DFT results

## IrAl$_5$ (space group R$\bar{3}$c, no. 167), (0001) plane strained biaxially by +1.6%
RPBE results
density of states within about 0.4 eV of the Fermi level: 0.457 states/eV per atom
energy relative to the unstrained cell: 5.322 meV/atom
mean in-plane stress, positive in tension: 3.324 GPa